First-principles data

With r2SCAN meta-GGA, we obtain for an O atom (bonded to 3 Ga; 3.43 Å from the defect) at an O vacancy (charge +2; the missing O was bonded to 2 Ga and 1 Zn; nearest metals Ga at 2.1 Å, Ga at 2.5 Å, Zn at 2.6 Å, Ga at 2.9 Å and Ga at 3.3 Å) in amorphous Ga-Zn oxide (Ga:Zn = 5:1) (remark: such values missed their lab check; a learned potential made the glass; includes a lasting rearrangement of the glass) a ¹⁷O quadrupole coupling constant (C_Q) of 5.49 MHz and a quadrupolar asymmetry of 0.77.

Calculations on an O atom (bonded to 4 In; 3.70 Å from the defect) at an O vacancy holding one H (charge +1; as H on metal; the missing O was bonded to 3 In and 1 Zn; nearest metals In at 2.3 Å, In at 2.4 Å, In at 2.4 Å, Zn at 2.7 Å and In at 2.9 Å) in amorphous indium-zinc oxide (2:1 In:Zn) with HSE06 on r2SCAN geometries (remark: such values missed their lab check; a learned potential made the glass; the structure isn't a minimum in HSE06; includes a lasting rearrangement of the glass) yield a ¹⁷O quadrupole coupling constant (C_Q) of 2.01 MHz.

Calculations on an O atom (bonded to 2 In and 1 Ga at 1.82 to 2.36 Å) in amorphous oxide with a metal composition of In:Ga:Zn = 3:2:1 (non-defective cell, melt-quench realization 7) with LAK on r2SCAN geometries (remark: such values missed their lab check; a learned potential made the glass) yield a ¹⁷O quadrupole coupling constant (C_Q) of 5.59 MHz.

With HSE06 on r2SCAN geometries, we obtain for an O atom (bonded to 3 In; 2.93 Å from the defect) at interstitial H (charge +1; as a hydroxyl; nearest metals Ga at 2.3 Å, In at 2.4 Å, In at 2.6 Å, Ga at 2.7 Å and In at 2.9 Å) in amorphous indium-gallium oxide (1:2 In:Ga) (remark: such values missed their lab check; a learned potential made the glass) a ¹⁷O quadrupole coupling constant (C_Q) of 3.25 MHz.

Calculations on an O atom (bonded to 2 In and 2 Zn; 3.85 Å from the defect) at an O vacancy holding one H (charge +1; as H on metal; the missing O was bonded to 1 In and 3 Zn; nearest metals In at 1.8 Å, Zn at 2.1 Å, Zn at 2.3 Å, Zn at 3.1 Å and Zn at 3.3 Å) in amorphous indium-zinc oxide (1:1 In:Zn) with r2SCAN meta-GGA (remark: such values missed their lab check; a learned potential made the glass; includes a lasting rearrangement of the glass) yield a ¹⁷O quadrupole coupling constant (C_Q) of -1.77 MHz and a quadrupolar asymmetry of 0.56.

Calculations on an O atom (bonded to 2 In, 1 Ga and 1 Zn at 1.88 to 2.23 Å) in amorphous oxide with a metal composition of In:Ga:Zn = 2:3:1 (non-defective cell, melt-quench realization 5) with r2SCAN with semicore states (remark: such values missed their lab check; a learned potential made the glass) yield a ¹⁷O quadrupole coupling constant (C_Q) of 4.53 MHz.

With HSE06 on r2SCAN geometries, we obtain for an O atom (bonded to 1 In and 4 Zn; 3.24 Å from the defect) at interstitial H (charge +1; as a hydroxyl; nearest metals Zn at 2.3 Å, Zn at 2.4 Å, In at 2.5 Å, In at 2.7 Å and Zn at 2.9 Å) in amorphous In-Zn oxide (In:Zn = 1:5) (remark: such values missed their lab check; a learned potential made the glass; the sign means little, as η is near 1) a ¹⁷O quadrupole coupling constant (C_Q) of -2.82 MHz.

With HSE06 on r2SCAN geometries, we obtain for an O atom (bonded to 3 In; 2.28 Å from the defect) at an O vacancy holding two H (charge 0; as two H on metals; the missing O was bonded to 2 In and 2 Ga; nearest metals Ga at 1.8 Å, In at 2.3 Å, Ga at 2.5 Å, In at 2.6 Å and Ga at 3.5 Å) in amorphous indium-gallium oxide (3:1 In:Ga) (remark: such values missed their lab check; a learned potential made the glass) a ¹⁷O quadrupole coupling constant (C_Q) of 6.55 MHz.

Calculations on an O atom (bonded to 3 Ga; 2.82 Å from the defect) at interstitial H (charge -1; as a hydroxyl; nearest metals Ga at 2.4 Å, Ga at 2.5 Å, Ga at 2.6 Å, Ga at 2.6 Å and Ga at 2.9 Å) in amorphous-phase Ga2O3 with r2SCAN meta-GGA (remark: such values missed their lab check; a learned potential made the glass; metals trap two of the electrons; includes a lasting rearrangement of the glass) yield a ¹⁷O quadrupole coupling constant (C_Q) of 5.26 MHz and a quadrupolar asymmetry of 0.38.

Calculations on an O atom (bonded to 4 Ga at 1.92 to 2.10 Å) in amorphous indium-gallium oxide (1:5 In:Ga) (non-defective cell, melt-quench realization 7) with LAK on r2SCAN geometries (remark: such values missed their lab check; a learned potential made the glass) yield a ¹⁷O quadrupole coupling constant (C_Q) of -2.75 MHz.

Calculations on an O atom (bonded to 1 In, 1 Ga and 1 Zn; 3.45 Å from the defect) at interstitial H (charge +1; as a hydroxyl; nearest metals Ga at 2.4 Å, Ga at 2.4 Å, Ga at 2.7 Å, In at 3.1 Å and Ga at 3.1 Å) in amorphous oxide with a metal composition of In:Ga:Zn = 1:4:1 with r2SCAN meta-GGA (remark: such values missed their lab check; a learned potential made the glass) yield a ¹⁷O quadrupole coupling constant (C_Q) of 4.97 MHz and a quadrupolar asymmetry of 0.87.

Calculations on an O atom (bonded to 3 In and 1 Ga; 2.57 Å from the defect) at an O vacancy (charge +2; the missing O was bonded to 2 In and 2 Ga; nearest metals In at 2.1 Å, Ga at 2.2 Å, In at 2.2 Å, Ga at 2.5 Å and Ga at 3.7 Å) in amorphous indium-gallium oxide (2:1 In:Ga) with r2SCAN meta-GGA (remark: such values missed their lab check; a learned potential made the glass) yield a ¹⁷O quadrupole coupling constant (C_Q) of 2.84 MHz and a quadrupolar asymmetry of 0.58.